Simulation summary

With r2SCAN+rVV10, we obtain for amorphous Zn62In38 oxide (remark: a learned potential made the glass; this method failed its lab check; its conductivities tend to be low) an AF thermal conductivity at 300 K of 0.768 W/mK and a thermal diffusivity a (T = 300 K) of 0.293 mm²/s.
Calculations on amorphous In39Sn38Ga23 oxide with r2SCAN+rVV10 (remark: a learned potential made the glass) yield an electronic dielectric constant of 4.23 and a static dielectric constant of 15.4.